{"formula": "BiCuCaBaO5", "sg": "P4mm, No. 99", "case": "neutral antisite Ca on the Ba sublattice (Ca_Ba), 36-atom cell, μi = μi(pure element)", "xc": "DFT (PBEsol)", "defect formation energy [eV]": 0.23}
{"formula": "cubic spinel Ga2ZnO4", "case": "substitutional vanadium impurity at the Zn site, 1 of 4 replaced", "xc": "WC", "remark": "doubtful: it includes the strain energy of another functional's geometry", "substitutional energy [eV]": 0.77}